{"compound": "α-cristobalite SiO2(101) slab bearing 4.9 single silanols (≡Si-OH) per square nanometer of surface", "system": "band of the Hf-Cl stretch of Cl bonded to Hf (mixed with the Hf-O stretch of OH bonded to Hf and Sn; one mode per cell) at the reacting site after the step Sn-O-H* + HfCl4 → Sn-O-HfCl3* + HCl (earlier: SnCl4 binds at O-H and loses Cl as HCl, then H2O replaces the grafted group's Cl with OH, releasing HCl (three times)), in-plane cell area of 1.6 nm²", "method": "rev-vdW-DF2", "remark": "the product may have lower forms", "⟨d⟩ of the stretching bonds [Å]": 2.326}
{"compound": "clean Ru(0001)", "system": "band of the Ti-Cl stretch of Cl bonded to Ti (one mode per cell) at the reacting site before the step TiCl3* → TiCl2* + Cl* (earlier: TiCl4 dissociates at its bond to Cl), in-plane cell area of 1.0 nm²", "method": "r2SCAN+rVV10", "⟨d⟩ of the stretching bonds [Å]": 2.209, "longitudinal interatomic force constant (Cartesian IFC) of the bond [eV/Å²]": 12.9}
{"compound": "β-Si3N4(0001) with NH2 and NH coverages of 6.0 and 6.0 nm⁻²", "system": "band of the Ru-C stretch of CH bonded to two C and Ru (mixed with the Ru-C stretch of C bonded to three C and Ru; one mode per cell) at the reacting site after the step N-H* + Ru(EtCp)(dmpd) → N-Ru(EtCp)* + Hdmpd (dmpd = 2,4-dimethylpentadienyl), in-plane cell area of 1.5 nm²", "method": "DFT-PBEsol", "remark": "the product may have lower forms", "⟨d⟩ of the stretching bonds [Å]": 2.090}
{"compound": "bare Mo(110)", "system": "band of the C-H stretch of CH2 bonded to two Mo and N (the lower in wavenumber of 2 such; one mode per cell) at the reacting site after the step NMe2* → MeN=CH2* + H* (earlier: NMe2 is adsorbed alone), 1.1 nm² cell", "method": "rev-vdW-DF2", "remark": "the product may have lower forms", "⟨d⟩ of the stretching bonds [Å]": 1.164}
{"compound": "hydroxylated α-Al2O3(0001) surface with 15.3 bridging OH groups per nm²", "system": "band of the symmetric C-H stretch of CH2 bonded to C and Ru (2 modes per cell) at the reacting site after the step Ru(dmbd)(CO)3 → Ru(dmbd)(CO)2* + CO (dmbd = 2,3-dimethylbutadiene), in-plane cell area of 1.4 nm²", "method": "r2SCAN+rVV10", "remark": "the product may have lower forms", "⟨d⟩ of the stretching bonds [Å]": 1.089, "longitudinal interatomic force constant (Cartesian IFC) of the bond [eV/Å²]": 31.2}
{"compound": "amorphous InGaZnO4 surface carrying 6.9 × 10¹⁴ OH/cm²", "system": "band of the Ga-O stretch of OH bonded to Ga (the higher in wavenumber of 2 such; one mode per cell) at the reacting site before the step O-H* + TiCl4 → O-TiCl3* + HCl, in-plane cell area of 1.2 nm²", "method": "r2SCAN+rVV10", "remark": "one small patch, and a learned potential made the glass", "⟨d⟩ of the stretching bonds [Å]": 1.789, "longitudinal interatomic force constant (Cartesian IFC) of the bond [eV/Å²]": 19.8}
{"compound": "hydroxylated monoclinic HfO2(-111) with terminal and bridging OH densities of 2.3 and 2.3 nm⁻² respectively", "system": "band of the O-H stretch of OH bonded to Hf (one mode per cell) at the reacting site before the step O-H* + ZrCl4 → O-ZrCl3* + HCl, in-plane cell area of 1.3 nm²", "method": "r2SCAN+rVV10", "⟨d⟩ of the stretching bonds [Å]": 0.961, "longitudinal interatomic force constant (Cartesian IFC) of the bond [eV/Å²]": 49.7}
{"compound": "2×1-reconstructed (100) face of silicon with each row consisting of identically oriented OH–Si–Si–H dimers", "system": "band of the Si-O stretch of O bonded to Mo and Si (mixed with the antisymmetric Mo-O stretch of O bonded to Mo and Si; the lower in wavenumber of 2 such; one mode per cell) at the reacting site after the step O-H* + O-MoO2Cl* → (O)2MoO2* + HCl (earlier: MoO2Cl2 binds at O-H and loses Cl as HCl), in-plane cell area of 1.2 nm²", "method": "rev-vdW-DF2", "remark": "the product may have lower forms", "⟨d⟩ of the stretching bonds [Å]": 1.704}
{"compound": "(2×2)-O/Ir(111), 0.25 ML in fcc hollow sites", "system": "band of the C-C stretch of CH bonded to two C, Ir and Pt (mixed with the C-C stretch of CH bonded to two C and Pt; bend of CH bonded to two C, Ir and Pt; one mode per cell) at the reacting site after the step Pt(MeCp)Me3 → C9H15Pt* + H* (Pt(MeCp)Me3 dissociates at a C-H bond of the ring's methyl), in-plane cell area of 1.0 nm²", "method": "r2SCAN+rVV10", "remark": "the product may have lower forms", "⟨d⟩ of the stretching bonds [Å]": 1.484, "longitudinal interatomic force constant (Cartesian IFC) of the bond [eV/Å²]": 18.2, "share of the assigned vibration in the band [%]": 30}
{"compound": "2×1-reconstructed (100) face of germanium with each row consisting of identically oriented SH–Ge–Ge–H dimers", "system": "band of the Hf-Cl stretch of Cl bonded to Hf (the lower in wavenumber of 2 such; one mode per cell) at the reacting site after the step S-H* + HfCl4 → S-HfCl3* + HCl, in-plane cell area of 1.3 nm²", "method": "r2SCAN+rVV10", "remark": "the product may have lower forms", "⟨d⟩ of the stretching bonds [Å]": 2.390, "longitudinal interatomic force constant (Cartesian IFC) of the bond [eV/Å²]": 9.6, "share of the assigned vibration in the band [%]": 75}